Formula  Space group  Case  Functional  Result
TlPtPO6  P312  -  DFT (r2SCAN)  volume 11.0 Å³/atom
Mg2PtAl  P63/mmc  -  HISS  computed band gap 0.00 eV
tetragonal Al<sub>5</sub>NiCoRu<sub>3</sub>  P4mm  under 12 GPa pressure  DFT (PBEsol)  density of states within about 0.2 eV of the Fermi level 0.532 states/eV per atom
tetragonal ordered Mg<sub>0.4</sub>Hg<sub>0.6</sub>Te  I-4m2  (001) biaxial strain, ε = +0.8%  hybrid DFT (HSE06)  lattice constant a 4.664 Å; lattice constant c 32.06 Å; density 6.136 g/cm³; mean distance to the nearest neighbour 2.819 Å; shortest distance from Te to its first shell of neighbours 2.802 Å; longest distance from Te to its first shell of neighbours 2.851 Å
orthorhombic Ga<sub>2</sub>NiCu<sub>3</sub>Au<sub>2</sub>  Amm2  -  MACE-MPA-0 (machine-learned potential)  volume 14.3 Å³/atom
trigonal PbZn<sub>2</sub>S<sub>3</sub>  P-3m1  -  hybrid DFT (HSE06)  computed smallest direct gap 1.938 eV
orthorhombic AlB<sub>4</sub>P<sub>5</sub>  Imm2  -  DFT (PBEsol)  formation energy -0.32 eV/atom
trigonal CdSc<sub>2</sub>GeO<sub>5</sub>  P3m1  -  rev-vdW-DF2  formation energy -2.42 eV/atom